Simulation summary

r2SCAN+D4 predicts that Cs2ThBr6 (cesium thorium bromide) (space group P-3m1, #164) has an E_form of -2.3 eV atom⁻¹.

DFT (PBEsol) predicts that Ga2Al3N5 (gallium aluminum nitride) (space group R3m, #160) has an E_form of -1.1 eV atom⁻¹.

mBEEF predicts that KPd2H (space group Fd-3m) has an E_form of -0.2 eV atom⁻¹.

r2SCAN meta-GGA predicts that Hf3TaBi2P2 (hafnium tantalum bismuth phosphide) (space group P3m1, #156) has an E_form of -0.7 eV atom⁻¹.

revTPSS predicts that In2TeS5 (space group P1) (remark: doubtful: it includes the strain energy of another functional's geometry) has an E_form of -0.3 eV atom⁻¹.

HSE06 hybrid DFT gives W3RuCN3 (space group P-6m2, #187) (remark: doubtful: it includes the strain energy of another functional's geometry) an E_form of 0.1 eV atom⁻¹.

LAK predicts that MoPtNi2 intermetallic (space group I4/mmm, #139) has an E_form of -0.1 eV atom⁻¹.

r2SCAN meta-GGA predicts that InAlGa4N4SbP (space group Cm, #8) has an E_form of -0.2 eV atom⁻¹.

HSE06 hybrid DFT gives KNaCd2Bi2 (space group P4mm) an E_form of -0.4 eV atom⁻¹.

HSE06 hybrid DFT predicts that YSc2Al6 intermetallic (space group P6/mmm, #191) has an E_form of -0.5 eV atom⁻¹.

PET-OMAD-S+D3(BJ) (machine-learned potential) predicts that HfZrS4 (hafnium zirconium sulfide) (space group P-3m1, #164) has an E_form of -1.7 eV atom⁻¹.

DFT (PBEsol) predicts that Hf8CN (space group Fm-3m) has an E_form of -0.5 eV atom⁻¹.

DFT-LDA predicts that Ga4PBiSb2 (space group R3m, #160) (remark: doubtful: it includes the strain energy of another functional's geometry) has an E_form of -0.1 eV atom⁻¹.

r2SCAN meta-GGA gives GaAl4P5 (gallium aluminum phosphide) (space group I-4m2, #119) an E_form of -0.7 eV atom⁻¹.

r2SCAN+rVV10 predicts that GeAlGaO4 (space group Cc, #9) has an E_form of -2.2 eV atom⁻¹.

BLYP gives Pb2SiGe2 (space group Cm, #8) (remark: doubtful: it includes the strain energy of another functional's geometry) an E_form of 0.3 eV atom⁻¹.

optB86b-vdW gives W2GaC (space group R3m) an E_form of 0.1 eV atom⁻¹.

HSE06 hybrid DFT gives Sc4Al3N7 (scandium aluminum nitride) (space group R3m, #160) an E_form of -1.7 eV atom⁻¹.

PET-MAD-S 1.6 (machine-learned potential) gives Fr2KScI6 (space group Fm-3m) an E_form of -1.8 eV atom⁻¹.

HSE06 hybrid DFT gives Sr2PdAl3 intermetallic (space group P-6m2, #187) an E_form of -0.4 eV atom⁻¹.

r2SCAN meta-GGA predicts that VTa4TiC6 (space group P-3m1) has an E_form of -0.8 eV atom⁻¹.

PET-OMAD-S (machine-learned potential) predicts that Ta3GeC (space group Cmcm, #63) has an E_form of -0.6 eV atom⁻¹.

DFT (PBEsol) gives CdHfN2 (cadmium hafnium nitride) (space group R-3m, #166) an E_form of -0.9 eV atom⁻¹.

r2SCAN+rVV10 predicts that Cu2In intermetallic (space group Fd-3m, #227) has an E_form of 0.0 eV atom⁻¹. Measurements on Cu2In (η, P63/mmc) find a formation enthalpy of -24 kJ/mol, or -0.0829 eV/atom.

MACE-MPA-0 (machine-learned potential) gives Pb2ZnSnSe4 (lead zinc tin selenide) (space group P2/m, #10) an E_form of -0.5 eV atom⁻¹.

OFR2 predicts that ZrV2C2 (zirconium vanadium carbide) (space group R-3m, #166) has an E_form of -0.6 eV atom⁻¹.

RPA@r2SCAN predicts that HfAlC2 (hafnium aluminum carbide) (space group P4/mmm, #123) (remark: doubtful: it includes the strain energy of another functional's geometry) has an E_form of -0.1 eV atom⁻¹.

vdW-DF3-opt1 predicts that Li2CdSnBr6 (lithium cadmium tin bromide) (space group R3, #146) has an E_form of -1.3 eV atom⁻¹.

r2SCAN+rVV10 predicts that AgPbAlTe3 (silver lead aluminum telluride) (space group Cm, #8) has an E_form of -0.3 eV atom⁻¹.

vdW-DF-cx predicts that yavapaiite-type BaGeP2O8 has an E_form of -2.5 eV atom⁻¹.

DFT (PBEsol) gives Pb2SSeTe2 (space group C2, #5) an E_form of -0.1 eV atom⁻¹.

HSE06 hybrid DFT predicts that LuLaCN2O2 (space group P3m1, #156) has an E_form of -2.2 eV atom⁻¹.